Calculated properties

formula  symmetry  functional  remark  ΔH_mix relative to PbCaTi2O6 (I-42m) and PbCaZr2O6 (I-42m) [meV atom⁻¹]
PbCaZrTiO6  I-4  DFT-LDA  doubtful: the cell and its end members may not have kept one structure  5.233